DFT results

Compound & Space group & Functional & Remark & Highest-frequency Γ mode without LO–TO splitting [cm-1] \\
\hline
GaZn₂Sc₃ & P-3m1, trigonal & PET-MAD-S 1.6 (machine-learned potential) & without LO-TO splitting & 224 \\
AgKGeCl₆ & F-43m, cubic & LDA+SOC & without LO-TO splitting & 343 \\
A15 PtCr₃ & - & MACE-MPA-0 (machine-learned potential) & without LO-TO splitting & 206 \\
CaTl₂GeS₄ & I-42m, tetragonal & r²SCAN & without LO-TO splitting & 366 \\